With ωB97M-V//PBE0-D3(BJ), we obtain for gaseous [MoEt4]2 (remark: spin-contaminated; a ground state's spin is unsure) an energy of the quintet relative to the singlet of 0.2 kJ/mol. With r²SCAN, we obtain for a Ga atom (bonded to 4 O; 3.96 Å from the defect) (the lower in coupling of 2 such) at an O vacancy holding two H (charge 0; as two H on metals; the missing O was bonded to 3 In and 1 Zn; nearest metals In at 2.1 Å, Zn at 2.3 Å, In at 2.5 Å, In at 2.6 Å and Zn at 3.4 Å) in amorphous indium gallium zinc oxide with an atomic ratio of In:Ga:Zn = 1:1:2 (remark: such values missed their lab check; a learned potential made the glass; includes a lasting rearrangement of the glass) a quadrupole coupling C_Q of ⁷¹Ga of -15.0 MHz and a field-gradient asymmetry η of 0.60. With RPBE, we obtain for rock-salt TaC (Fm-3m, cubic) a lattice constant a of 4.4954 Å. As measured, it has a = 4.454 Å (cubic). With HSE, we obtain for interstitial H near the interface of amorphous Al2O3 on amorphous In3GaZn2O8 (0.5 Å into the amorphous Al2O3 from interface 2, bonded to 1 O at charge +1, bonded to 1 In + 1 Zn at charge -1) (remark: one site in one model) a net spin moment (charge state 0) of 1 μB, an intrinsic atomic orbital (IAO) charge of the H atom (charge state 0) of 0.03 e and a largest Hirshfeld spin of one atom, on H (charge state 0) of 0.34 μB. Calculations on the etch step *AlH + *H → AlH2(g) (the Al is an adatom, and takes H from the terrace) on Al(111) at a terrace loading of 0.9 H/nm² (1.10 nm² surface cell) with rev-vdW-DF2//r2SCAN+rVV10 (remark: not checked against measurements; the open-shell product is less sure; the saddle may be that of another motion) yield an overall barrier (largest rise from any state to a later one, desorption included) of 2.32 eV. With rev-vdW-DF2, we obtain for the decomposition of surface-bound NHNH to 2 surface-bound NH fragments on the W(110) facet (remark: this method missed its lab check) an activation barrier from the adsorbed reactant of 0.15 eV and an energy of the transition state relative to the gas-phase reactant of -3.72 eV. With r²SCAN, we obtain for a self-supporting film (orientation (001), thickness 3.06 nm) of orthorhombic NiSi (Pnma, orthorhombic) (slab of 44 atomic planes cleaved to leave Si 0.59 Å above the underlying Ni plane on each face, conduction along [010] at 300 K) (remark: not checked against measurements; a slightly lower magnetic state may exist) a ballistic conductance per width (Fermi level shifted by -0.2 eV) of 18.8 G₀/nm, a ballistic conductance per width (Fermi level shifted by -0.1 eV) of 19.9 G₀/nm, a ballistic conductance per width (Fermi level shifted by +0.1 eV) of 20.3 G₀/nm and a ballistic conductance per width (Fermi level shifted by +0.2 eV) of 20.7 G₀/nm. Calculations on gaseous GaCl2I (name: dichloroiodogallium) with r2SCAN-D4//ωB97X-D3(BJ) (remark: not checked against measurements) yield an adiabatic ionization energy of 9.80 eV and an adiabatic electron affinity of 2.11 eV. With HSE, we obtain for a nearest-neighbor B_C–O_i pair in 4H-SiC (P63mc, hexagonal) (4H polytype, charge +2, spin 1/2, on the quasi-cubic site of C, about Cs symmetry, nucleus: O with 1 B at 1.32 Å and 2 Si at 1.80 to 1.83 Å, part of the defect, 1.32 Å from the atom with the most spin) an isotropic ¹⁷O hyperfine coupling a of -14.7 MHz, an axial ¹⁷O hyperfine coupling b (A∥ = a + 2b) of -22.6 MHz, a quadrupole coupling eQVzz/h of ¹⁷O of 5.93 MHz, a field-gradient asymmetry η of 0.86, a net spin on the atom (in its Voronoi cell) of 0.120 electrons and a net s spin on the atom (in its PAW sphere) of 0.002 electrons. Calculations on the reaction O-H* + MoCl5 → O-MoCl4* + HCl at a full inhibitor layer of phenol (bound by phenol + OH* → C6H5O* + H2O; 3.6 per nm²), less one molecule per cell, on amorphous Al2O3 film surface with an areal OH density of 7.2/nm² (1.11 nm² supercell, gas pressure 10 Pa) with transition-state theory on optB88-vdW//r2SCAN+rVV10 (remark: not checked against measurements; one patch of a glass that a learned potential made; the slab has a lower form; with estimated vibrations) yield a log10 of the net rate per site in s⁻¹, ignoring competing reactions (250 °C) of 3.6, a log10 of the net rate per site in s⁻¹, ignoring competing reactions (400 °C) of 3.1 and a log10 of the net rate per site in s⁻¹, ignoring competing reactions (550 °C) of 2.5. With HSE, we obtain for wurtzite GaN with Sr on 8.33% of the cation sites and Si on 8.33% of the cation sites (stress-free, one quasi-random Ga40Sr4Si4N48 cell) (remark: not checked against measurements) an electromechanical coupling kt² of 1.9 %. With rev-vdW-DF2, we obtain for B* on Pt(111) a shortest bond from adsorbate B to surface Pt of 1.98 Å.